Calculated properties

When the (010) surface of In2GaAlN4 (Cm) (8.4 Å film) is calculated with GGA-PBE, the electron affinity is 4.53 eV.